DFT results

## kermesite (Sb2OS2) (space group P-1), O vacancy, site 2i at 0.07 0.91 0.07, in the growth that favours it most
r2SCAN+rVV10 with HSE06 band edges results
remark: further charges may be stable
formation energy with Fermi level at valence band top (charge +2): -1.87 eV
formation energy with Fermi level at valence band top (charge 0): 1.61 eV

## ordered Mg₀.₂Cd₀.₈S (space group #160), Li_Mg, at the defect's most favorable μ limit
r2SCAN+rVV10 with HSE06 band edges results
formation energy with Fermi level at valence band top (charge +1): 0.91 eV
formation energy with Fermi level at valence band top (charge 0): 1.14 eV
formation energy with Fermi level at valence band top (charge -1): 1.47 eV